compound, symmetry, case, functional, remark, result
GeSi6C, "R3m, no. 160", "germanium-site gallium, 1 in every 4 substituted", GFN1-xTB (tight binding), -, density of states N(E) averaged over approximately EF ± 0.4 eV 0.177 states/eV per atom
Mo3Ni, "Pm-3n, no. 223", "nickel-site cobalt, 1 in every 8 substituted", PBEsol, -, density of states N(E) averaged over approximately EF ± 0.4 eV 1.107 states/eV per atom
Sc3Ru3Ge2Si, "P-62m, no. 189", -, HSE06, -, density of states N(E) averaged over approximately EF ± 0.4 eV 0.169 states/eV per atom
Pd2Cu, "I4/mmm, no. 139", "copper-site zinc, 1 in every 9 substituted", PBEsol, doubtful, density of states N(E) averaged over approximately EF ± 0.4 eV 1.062 states/eV per atom
ZrRhAl2, P4/mmm, "In substituting for Al, 1 in 16", OFR2, -, density of states N(E) averaged over approximately EF ± 0.4 eV 0.576 states/eV per atom
Hf4NbN4, "I4/m, no. 87", "neutral hafnium vacancy, 36-site supercell", r2SCAN-L, -, density of states N(E) averaged over approximately EF ± 0.4 eV 0.374 states/eV per atom
SrRhGe2Si, "I4mm, no. 107", -, r2SCAN+SOC, -, density of states N(E) averaged over approximately EF ± 0.4 eV 0.352 states/eV per atom
HfPt3Se5Te3, "P3m1, no. 156", "selenium-site antimony (site 4 of 5), 1 in every 15 substituted", HSE06+D3(BJ), -, density of states N(E) averaged over approximately EF ± 0.4 eV 0.199 states/eV per atom
FeZn3, I4/mmm, -, r2SCAN, -, density of states N(E) averaged over approximately EF ± 0.4 eV 0.490 states/eV per atom; spin polarisation in the vicinity of the Fermi level -46.30 %; max. atomic spin moment ms 2.516 μB
Ta2WAu, "Ama2, no. 40", -, HSE06, -, density of states N(E) averaged over approximately EF ± 0.4 eV 0.855 states/eV per atom
SrAcFeO4, "I4mm, no. 107", "iron-site tin, 1 in every 5 substituted", r2SCAN, -, density of states N(E) averaged over approximately EF ± 0.4 eV 0.199 states/eV per atom; spin polarisation in the vicinity of the Fermi level -95.34 %; total spin moment per cell 19 μB; max. atomic spin moment ms 3.874 μB
Ti2Cu3Al3, Pmmm, "In substituting for Al (site 2 of 3), 1 in 12", PBEsol, -, density of states N(E) averaged over approximately EF ± 0.4 eV 0.731 states/eV per atom
Ca3Pt2Rh2Ge4, "Immm, no. 71", -, HSE06, -, density of states N(E) averaged over approximately EF ± 0.4 eV 0.313 states/eV per atom
CaNi4Ga8, C2/m, "Zn substituting for Ni, 1 in 8", PBEsol, -, density of states N(E) averaged over approximately EF ± 0.4 eV 0.343 states/eV per atom
La2InGe2, "P4/mbm, no. 127", -, HSE06, -, density of states N(E) averaged over approximately EF ± 0.4 eV 0.381 states/eV per atom
La6CuSe5, "C2/m, no. 12", -, SG4, -, density of states N(E) averaged over approximately EF ± 0.4 eV 0.659 states/eV per atom
Zr3NbAl2C2, P3m1, -, HSE06, -, density of states N(E) averaged over approximately EF ± 0.4 eV 0.283 states/eV per atom
HfTa2AlC2, P63/mmc, "Ge substituting for C, 1 in 16", optPBE-vdW, -, density of states N(E) averaged over approximately EF ± 0.4 eV 0.293 states/eV per atom
Ba2AuCu, "Amm2, no. 38", "neutral barium vacancy (6-fold site), 24-site supercell", r2SCAN, -, density of states N(E) averaged over approximately EF ± 0.4 eV 0.682 states/eV per atom
RhAl3, P42/mnm, -, HSE06, -, density of states N(E) averaged over approximately EF ± 0.4 eV 0.155 states/eV per atom
TaPt2SSe5, "P3m1, no. 156", "neutral tantalum self-interstitial, 36-site supercell", LDA, -, density of states N(E) averaged over approximately EF ± 0.4 eV 0.393 states/eV per atom
Ta13W3, "Amm2, no. 38", "neutral tungsten vacancy (next to 7 Ta and 1 W), 32-site supercell", HSE06, -, density of states N(E) averaged over approximately EF ± 0.4 eV 0.923 states/eV per atom
Ti3Ta3GeSi2, "P-62m, no. 189", -, LDA+SOC, -, density of states N(E) averaged over approximately EF ± 0.4 eV 0.776 states/eV per atom
Na2TcI6, "R-3, no. 148", "iodine-site chlorine, 1 in every 24 substituted", optB86b-vdW, -, density of states N(E) averaged over approximately EF ± 0.4 eV 0.832 states/eV per atom
ordered Ta0.5Nb1.5NiSi2, "Cm, no. 8", -, BLYP, -, density of states N(E) averaged over approximately EF ± 0.4 eV 0.343 states/eV per atom
NbRh, "Pmma, no. 51", "niobium-site chromium (site 1 of 2), 1 in every 12 substituted", r2SCAN+rVV10, -, density of states N(E) averaged over approximately EF ± 0.4 eV 0.833 states/eV per atom; spin polarisation in the vicinity of the Fermi level -0.90 %; total spin moment per cell 2.663 μB; max. atomic spin moment ms 3.109 μB
Fe2PtPdNi8, "P4/mmm, no. 123", "neutral nickel-on-platinum antisite, 48-site supercell", r2SCAN, -, density of states N(E) averaged over approximately EF ± 0.4 eV 0.791 states/eV per atom; spin polarisation in the vicinity of the Fermi level -59.01 %; total spin moment per cell 50.55 μB; max. atomic spin moment ms 3.216 μB
V3Ru, "Cmcm, no. 63", "vanadium-site tantalum (site 1 of 2), 16.7% Ta substitution", r2SCAN+SOC, -, density of states N(E) averaged over approximately EF ± 0.4 eV 0.649 states/eV per atom
TiPd2Zn3, P4mm, "Ag substituting for Zn (next to 5 Pd, 1 Ti and 8 Zn), 1 in 12", LDA, -, density of states N(E) averaged over approximately EF ± 0.4 eV 0.573 states/eV per atom; spin polarisation in the vicinity of the Fermi level 2.67 %; total spin moment per cell 1.808 μB; max. atomic spin moment ms 0.406 μB
CaCu4P2, "R-3m, no. 166", "phosphorus-site silicon, 1 in every 8 substituted", r2SCAN, -, density of states N(E) averaged over approximately EF ± 0.4 eV 0.207 states/eV per atom
CaMgInZn4, "I-4m2, no. 119", -, r2SCAN, -, density of states N(E) averaged over approximately EF ± 0.4 eV 0.336 states/eV per atom; ΔE_mix vs. I4/mmm CaMg2Zn4 and I4/mmm CaIn2Zn4 -30.07 meV per atom
NbSe2, "P63/mmc, no. 194", "selenium-site germanium (site 2 of 2), 1 in every 32 substituted", TM, -, density of states N(E) averaged over approximately EF ± 0.4 eV 0.619 states/eV per atom